Simulation summary

a collision-limit estimate on ωB97M(2)//PBE0-D3(BJ) run on gas-phase reaction MoCl5(OEt) → MoCl5 + OEt (remark: not checked against measurements) finished: upper-limit estimate of log10(k_∞ / s⁻¹) at T = 200 °C = -3.2, upper-limit estimate of log10(k_∞ / s⁻¹) at T = 300 °C = 0.8, upper-limit estimate of log10(k_∞ / s⁻¹) at T = 400 °C = 3.7
a collision-limit estimate on r2SCAN-D4//PBE0-D3(BJ) run on gas-phase reaction TaCl4(acac) → TaCl4 + acac, acac: acetylacetonato (remark: not checked against measurements) finished: upper-limit estimate of log10(k_∞ / s⁻¹) at T = 200 °C = -24.4, upper-limit estimate of log10(k_∞ / s⁻¹) at T = 300 °C = -16.5, upper-limit estimate of log10(k_∞ / s⁻¹) at T = 400 °C = -10.9
a collision-limit estimate on PBE0-D3(BJ) run on gas-phase reaction [Al(nPr)3]2 → 2 Al(nPr)3 (remark: not checked against measurements) finished: upper-limit estimate of log10(k_∞ / s⁻¹) at T = 200 °C = 9.4, upper-limit estimate of log10(k_∞ / s⁻¹) at T = 300 °C = 11.2, upper-limit estimate of log10(k_∞ / s⁻¹) at T = 400 °C = 12.4
a collision-limit estimate on r2SCAN-D4//PBE0-D3(BJ) run on gas-phase reaction AsCl2(OEt) → AsCl2 + OEt (remark: not checked against measurements) finished: upper-limit estimate of log10(k_∞ / s⁻¹) at T = 200 °C = -12.1, upper-limit estimate of log10(k_∞ / s⁻¹) at T = 300 °C = -6.5, upper-limit estimate of log10(k_∞ / s⁻¹) at T = 400 °C = -2.6
a collision-limit estimate on r2SCAN-D4//PBE0-D3(BJ) run on gas-phase reaction TiBr(OMe)3 → Ti(OMe)3 + Br (remark: not checked against measurements) finished: upper-limit estimate of log10(k_∞ / s⁻¹) at T = 200 °C = -23.1, upper-limit estimate of log10(k_∞ / s⁻¹) at T = 300 °C = -15.8, upper-limit estimate of log10(k_∞ / s⁻¹) at T = 400 °C = -10.7
a collision-limit estimate on ωB97M(2)//PBE0-D3(BJ) run on gas-phase reaction In(guan)3 → In(guan)2 + guan, guan: N,N'-diisopropyl-2-dimethylamidoguanidinato (remark: not checked against measurements) finished: upper-limit estimate of log10(k_∞ / s⁻¹) at T = 200 °C = -14.4, upper-limit estimate of log10(k_∞ / s⁻¹) at T = 300 °C = -7.9, upper-limit estimate of log10(k_∞ / s⁻¹) at T = 400 °C = -3.3
a collision-limit estimate on PBE0-D3(BJ) run on gas-phase reaction SnMe3I → SnMe3 + I (remark: not checked against measurements) finished: upper-limit estimate of log10(k_∞ / s⁻¹) at T = 200 °C = -16.0, upper-limit estimate of log10(k_∞ / s⁻¹) at T = 300 °C = -10.3, upper-limit estimate of log10(k_∞ / s⁻¹) at T = 400 °C = -6.3
a collision-limit estimate on ωB97M(2)//PBE0-D3(BJ) run on gas-phase reaction Ru(C6H6)(dmbd) → Ru(dmbd) + C6H6, dmbd: 2,3-dimethylbutadiene (remark: not checked against measurements; far from the other functionals) finished: upper-limit estimate of log10(k_∞ / s⁻¹) at T = 200 °C = -19.7, upper-limit estimate of log10(k_∞ / s⁻¹) at T = 300 °C = -12.9, upper-limit estimate of log10(k_∞ / s⁻¹) at T = 400 °C = -8.2